Simulation summary

amorphous Si3N4 with 4.3 NH2 and 4.3 NH per 100 Å² of surface, reaction N-[C2H6ClSi]* + HfCl4 → N-HfCl3* + [C2H6ClSi]Cl at a full inhibitor layer of dichlorodimethylsilane (bound by SiMe2Cl2 + H* → SiC2H6Cl* + HCl; 2.6 per nm²), less one molecule per cell,, in-plane cell area 1.16 nm², pressure of the gas 10 Pa by transition-state theory on rev-vdW-DF2//r2SCAN+rVV10 (remark: not checked against measurements; an unconfirmed saddle; its edge-sharing tetrahedra may be unusually reactive; one patch of a glass that a learned potential made; the slab has a lower form; with estimated vibrations) → log10 of the net turnover frequency in s⁻¹ at 150 °C, neglecting competing reactions -27.1, log10 of the net turnover frequency in s⁻¹ at 250 °C, neglecting competing reactions -20.7, log10 of the net turnover frequency in s⁻¹ at 350 °C, neglecting competing reactions -17.6
bare W(110) surface, reaction [C6H13S]* + Hf(NMe2)4 → NMe2* + [C6H13S]Hf(NMe2)3 (Hf(NMe2)4 = tetrakis(dimethylamido)hafnium) at a full inhibitor layer of hexanethiol (bound by HexSH → C6H13S* + ½ H2; 6.1 per nm²), in-plane cell area 1.48 nm², pressure of the gas 10 Pa by transition-state theory on r2SCAN+rVV10 (remark: not checked against measurements; from a constrained structure, not a true saddle; the final products' energy is unknown; with estimated vibrations) → log10 of the net turnover frequency in s⁻¹ at 150 °C, neglecting competing reactions -135.6, log10 of the net turnover frequency in s⁻¹ at 250 °C, neglecting competing reactions -111.0, log10 of the net turnover frequency in s⁻¹ at 350 °C, neglecting competing reactions -94.2
amorphous SiO2 film surface with an areal OH density of 4.1/nm², reaction O-[C8H11O2Si]* + HfCl4 → O-HfCl3* + [C8H11O2Si]Cl at a full inhibitor layer of trimethoxy(phenyl)silane (bound by SiPh(OMe)3 + H* → SiC8H11O2* + CH4O; 2.1 per nm²), less one molecule per cell,, in-plane cell area 1.45 nm², pressure of the gas 10 Pa by transition-state theory on r2SCAN+rVV10 (remark: not checked against measurements; one patch of a glass that a learned potential made; the reference layer relaxed to a lower form; the slab has a lower form; with estimated vibrations) → log10 of the net turnover frequency in s⁻¹ at 150 °C, neglecting competing reactions -15.2, log10 of the net turnover frequency in s⁻¹ at 250 °C, neglecting competing reactions -10.5, log10 of the net turnover frequency in s⁻¹ at 350 °C, neglecting competing reactions -8.8
bare Ru(0001) surface, reaction [C5H7O2]* + Ru(cymene)(chd) → [C5H7O2]Ru(cymene)* + chd (Ru(cymene)(chd) = (1,3-cyclohexadiene)(p-cymene)ruthenium) at a full inhibitor layer of acetylacetone (enol) (bound by Hacac → C5H7O2* + ½ H2; 2.5 per nm²), less one molecule per cell,, in-plane cell area 1.57 nm², pressure of the gas 10 Pa by transition-state theory on r2SCAN+rVV10 (remark: not checked against measurements; a spectator ligand has slipped on or left its metal; from a constrained structure, not a true saddle; other bonds change too; the true top may be higher; with estimated vibrations) → log10 of the net turnover frequency in s⁻¹ at 150 °C, neglecting competing reactions -2.9, log10 of the net turnover frequency in s⁻¹ at 250 °C, neglecting competing reactions -2.7, log10 of the net turnover frequency in s⁻¹ at 350 °C, neglecting competing reactions -2.6